Calculated properties

With r²SCAN+rVV10, we obtain for manganese bismuth telluride (Bi2MnTe4) (R-3m) a bulk modulus of 33 GPa.
With r2SCAN, we obtain for half-Heusler ZrIrSb a bulk modulus of 162 GPa.